In2GeI8 (space group C2/m)
functional: r2SCAN+rVV10
remark: the crystal is unstable
reaction energy for release of solid iodine: 0.30 eV per I atom

SnI2Cl2 (space group C2/c)
functional: r2SCAN+rVV10
reaction energy for release of solid iodine: 0.14 eV per I atom
first-step mass loss due to I release: 57.2 %

PdSeI (space group P42/mmc)
functional: optB86b-vdW
reaction energy for release of solid iodine: 0.172 eV per I atom

selenium diiodide (space group P4_2/mnm)
functional: optB86b-vdW
remark: the crystal is unstable
reaction energy for release of solid iodine: -0.166 eV per I atom

InCs4I5 (space group P4)
functional: r2SCAN+rVV10
remark: the crystal is unstable
reaction energy for release of solid iodine: 0.86 eV per I atom

PdSeI2 (space group P-1)
functional: optB86b-vdW
remark: the crystal is unstable
reaction energy for release of solid iodine: -0.159 eV per I atom